According to DFT-r2SCAN, FrCaBO3 (P213) has a maximum phonon wavenumber of 1290 cm^-1, a highest LO phonon frequency at Γ of 1290 cm^-1, an arithmetic mean of the phonon frequencies of 413 cm^-1, a Debye temp. (from avg. phonon frequency) of 793 K, a largest phonon band gap of 335 cm^-1 and a zero-point energy correction of 76.8 meV per atom.